DFT results

DFT-r2SCAN predicts that rhombohedral NiCo$_{2}$Fe$_{5}$ [R3m] (ε$_{biax}$ = +3.6% in the (0001) plane) has a net magnetic moment μ of 2.36 μ_B/atom.